r²SCAN+SOC run on Ba2Au3Sn4As (P-4m2), neutral Au interstitial, 30-atom cell, from the pure elements (remark: doubtful: it includes the strain energy of another functional's geometry) finished: formation energy E_f = 0.51 eV
HSE06 run on monoclinic SnGeSi₂O₈ (P2, #3), neutral Vac_O defect (site 1 of 4), 24-atom cell, from the pure elements finished: formation energy E_f = 4.79 eV
PBEsol run on monoclinic W₂MoGe₃Si₃ (Cm, #8), neutral Vac_Ge defect (next to 2 Ge, 2 Mo, 3 Si and 3 W), 27-atom cell, from the pure elements finished: formation energy E_f = 2.08 eV
r²SCAN+D4 run on monoclinic MgCd₃Zn₂O₆ (Pm, #6), neutral Vac_Cd defect (site 3 of 3), 24-atom cell, from the pure elements finished: formation energy E_f = 5.50 eV
HSE06 run on tetragonal CaMg₆ZnO₈ (P4/mmm, #123), neutral Vac_O defect (next to 2 Ca, 2 Mg and 2 Zn), 32-atom cell, from the pure elements (remark: doubtful: it includes the strain energy of another functional's geometry) finished: formation energy E_f = 5.53 eV
LDA run on orthorhombic Cs₃KCl₄ (Cmmm, #65), neutral Vac_K defect, 32-atom cell, from the pure elements finished: formation energy E_f = 5.90 eV
r²SCAN+SOC run on La2HfRh4Ge3 (P-4m2), neutral Hf-on-Rh antisite (site 2 of 3), 30-atom cell, from the pure elements (remark: doubtful: it includes the strain energy of another functional's geometry) finished: formation energy E_f = 1.54 eV
r²SCAN+D3(BJ)-ATM run on monoclinic yttrium(III) selenide (C2/m, #12), neutral Vac_Y defect (site 2 of 3), 30-atom cell, Se-rich (remark: doubtful: it includes the strain energy of another functional's geometry) finished: formation energy E_f = 3.51 eV
MACE-MPA-0 (machine-learned potential) run on orthorhombic AlBiO₄ (Cmmm, #65), neutral Vac_Al defect, 24-atom cell, from the pure elements finished: formation energy E_f = 11.56 eV
PBEsol run on Au2Cu3InSn6 (Cm), neutral Sn vacancy (next to 4 Au and 2 Cu), 36-atom cell, from the pure elements finished: formation energy E_f = 1.28 eV
PET-OMat-S (machine-learned potential) run on cubic Ba₂ZrGeO₆ (Fm-3m, #225), neutral Cuᵢ defect, 40-atom cell, from the pure elements finished: formation energy E_f = 5.04 eV
PBEsol run on tetragonal Sr₂MnGe₂O₇ (P-42₁m, #113), neutral Ge_Sr defect, 48-atom cell, from the pure elements finished: formation energy E_f = 4.98 eV
r2SCAN run on tetragonal Ga₅AlSn (P4/mmm, #123), neutral Ga_Sn defect, 28-atom cell, from the pure elements finished: formation energy E_f = -0.03 eV
r²SCAN+D3(BJ) run on Ga2TeSe (P-1), neutral Te vacancy (site 2 of 2), 32-atom cell, from the pure elements (remark: doubtful: it includes the strain energy of another functional's geometry) finished: formation energy E_f = 3.06 eV
HSE06 run on Pd13Tl9 (P-3m1), neutral Tl vacancy (site 2 of 3), 44-atom cell, Tl-rich (remark: doubtful: it includes the strain energy of another functional's geometry) finished: formation energy E_f = 1.99 eV
PET-OMAD-S (machine-learned potential) run on tetragonal TiMo₈ (I4/mmm, #139), neutral Ti_Mo defect (next to 6 Mo and 2 Ti), 27-atom cell, Ti-rich finished: formation energy E_f = -0.35 eV
PBEsol run on CaAu2Zn5 (Immm), neutral N interstitial, 24-atom cell, from the pure elements finished: formation energy E_f = 0.67 eV
PET-OMAD-S (machine-learned potential) run on triclinic Hf₅Ta₂C₇ (P-1, #2), neutral Hf_Ta defect, 28-atom cell, from the pure elements finished: formation energy E_f = -0.43 eV
N12 run on rhombohedral W₇Mo (R-3m, #166), neutral Vac_W defect (site 2 of 3), 32-atom cell, Mo-rich (remark: doubtful: it includes the strain energy of another functional's geometry) finished: formation energy E_f = 3.57 eV
vdW-DF-cx run on tetragonal BaIrRhSi₂ (I-4m2, #119), neutral Ir_Si defect, 25-atom cell, from the pure elements (remark: doubtful: it includes the strain energy of another functional's geometry) finished: formation energy E_f = 2.73 eV
SCAN+rVV10 run on rhombohedral Co₂GeSi (R3, #146), neutral Vac_Ge defect (site 2 of 2), 32-atom cell, from the pure elements (remark: doubtful: it includes the strain energy of another functional's geometry) finished: formation energy E_f = 1.33 eV
SevenNet-l3i5 (machine-learned potential) run on cubic silver trifluoride (Im-3, #204), neutral Oᵢ defect, 32-atom cell, F-rich (remark: doubtful) finished: formation energy E_f = 1.44 eV
r2SCAN run on triclinic TaW (P-1, #2), neutral Vac_W defect (site 4 of 4), 32-atom cell, W-rich finished: formation energy E_f = 4.62 eV
PBEsol run on Y3Cu2Ga7 (R-3m), neutral B interstitial, 48-atom cell, from the pure elements finished: formation energy E_f = 2.10 eV